DFT results

Sr2ZnAs2 (Cmc21), hole carriers by r2SCAN with spin–orbit coupling (remark: The undoped crystal's own electrons and holes change the coefficient by 10 μV/K or more up to 10¹⁸ per cm³ at 900 K, and the second set's often at heavier doping and lower temperature too. Those values hang on the gap, and on giving electrons and holes the same relaxation time. r2SCAN usually makes a gap too narrow. HSE06 gives these bands a gap of 1.12 eV) -> max. power factor/τ (Seebeck magnitude ≥ 100 μV/K, T = 600 K) 14 ×10¹⁰ W/(m K² s)
Sc3Fe2Ga6 (Pnma) by r2SCAN with spin–orbit coupling -> magnetic anisotropy constant K 0.11 MJ/m³, magnetocrystalline energy 0.059 meV per magnetic atom
Ni2IrPt (R-3m) by r2SCAN with spin–orbit coupling -> nickel orbital moment m_orb for S ∥ c 0.044 Bohr magnetons, m_orb(Ni) for M ∥ a 0.014 Bohr magnetons, m_orb(Pt) for M ∥ a 0.053 Bohr magnetons
CoCN2 (P63/mmc), T = 300 K by DFT-r2SCAN -> phonon frequency at 50% of cumulative κ_lat (grain size 100 nm) 116 cm-1, phonon frequency at 90% of cumulative κ_lat (grain size 100 nm) 256 cm-1
Si1−xSnx (x = 0.09375)–Ge heterointerface, (001) orientation, at the in-plane lattice constant of Ge by HSE06 with spin–orbit coupling (remark: the electron barrier from the first layer into the second missed its lab check) -> valence-band offset (Si0.90625Sn0.09375 minus Ge) -0.484 eV, computed bandgap of Si0.90625Sn0.09375 0.662 eV
CaLa4Y2 (R-3m) by DFT-r2SCAN -> principal EFG component Vzz at the Ca site -0.60 ×10²¹ V/m², η of the EFG at Ca 0.00, unsigned quadrupole coupling constant (QCC) of Ca 0.596 MHz, maximum calcium nuclear quadrupole resonance (NQR) frequency 0.128 MHz, principal EFG component Vzz at the Y site 3.83 ×10²¹ V/m², η of the EFG at Y 0.00
Y4AuTe (Pnma), 197Au Mössbauer spectrum by DFT-r2SCAN -> nuclear quadrupole splitting of Au -2.21 mm/s, principal EFG component Vzz at the Au site -19.1 ×10²¹ V/m², η of the EFG at Au 0.76
ZnMn2S4 (Fd-3m), V_Mn^0 defect, manganese chemical potential at its upper limit by DFT-r2SCAN (remark: ends as Zn on Mn's site beside a vacancy of Zn) -> total magnetic moment change ΔM -7 Bohr magnetons
RuIrGaAl (Pmmm) by DFT-r2SCAN -> unsigned quadrupole coupling constant (QCC) of Ir 232 MHz, maximum iridium nuclear quadrupole resonance (NQR) frequency 118 MHz
Ca2ZrIr3 (P63/mmc) by DFT-r2SCAN -> principal EFG component Vzz at the Ir site 31.6 ×10²¹ V/m², η of the EFG at Ir 0.24, unsigned quadrupole coupling constant (QCC) of Ir 623 MHz, maximum iridium nuclear quadrupole resonance (NQR) frequency 315 MHz
ilmenite-type NaBiO3, hole carriers by HSE06 with spin–orbit coupling (remark: The holes are so heavy that they may hop rather than move in bands, which the calculation assumes) -> Seebeck coefficient α for a doping density of 1e+18/cm³ at 900 K 933 μV/K, Seebeck coefficient α for a doping density of 1e+19/cm³ at 900 K 735 μV/K, Seebeck coefficient α for a doping density of 1e+20/cm³ at 900 K 537 μV/K, Seebeck coefficient α for a doping density of 1e+21/cm³ at 900 K 338 μV/K
Ba3YRh2O9 (P-3m1) by DFT-HSE06 -> computed band-gap energy 0.46 eV
Ti8Ta2Nb (C2/m) by DFT-r2SCAN -> Weiss temperature 59 K
HgCrF6 (P-1) by r2SCAN+U -> E_above_hull 0.0 meV per atom, ρ 5.59 g/cm^3, formation energy E_f calculated with spin–orbit coupling (SOC) -2.258 eV/atom
Sb4S3 (R-3m), hole carriers by HSE06 with spin–orbit coupling -> peak thermoelectric power factor per relaxation time at 300 K 1.8 ×10¹⁰ W/(m K² s), peak thermoelectric power factor per relaxation time at 600 K 3.8 ×10¹⁰ W/(m K² s), peak thermoelectric power factor per relaxation time at 900 K 3.3 ×10¹⁰ W/(m K² s)
Sr5Au2Ge2 (Cmce) by DFT-r2SCAN -> principal EFG component Vzz at the Au site -10.3 ×10²¹ V/m², η of the EFG at Au 0.24, unsigned quadrupole coupling constant (QCC) of Au 136 MHz, maximum gold nuclear quadrupole resonance (NQR) frequency 68.8 MHz